DFT results

RPBE gives Nb_6 on clean TiC(100) (lowest form found, unreacted with the surface) (remark: the same calculation in r2SCAN+rVV10 missed its lab check; rests on an intact structure that is metastable against reacting with the surface) an energy to split into adsorbed clusters of 3 and 3 atoms of 1.59 eV.